Task: estimate the r²SCAN+rVV10 result for Cs2Co2PtSe4 (space group Fmmm).
Answer: net magnetic moment μ 0.00 μB/atom